First-principles data

crystal	symmetry	system	functional	average volume per atom [Å³/atom]
Ag2CuSiTe4	I-42m	+1% uniaxial strain along [001]	r2SCAN+SOC	28.8